- TmPt2Si2 (I4/mmm): r2SCAN ρ 12.16 g/cm³, ΔE vs. competing phases 63 meV atom⁻¹, density of states at the Fermi energy 0.53 per eV per atom
- BaPo2 (P42/mnm): r2SCAN ρ 5.91 g/cm³, ΔE vs. competing phases 458 meV atom⁻¹, cohesive energy (E_coh) 2.93 eV per atom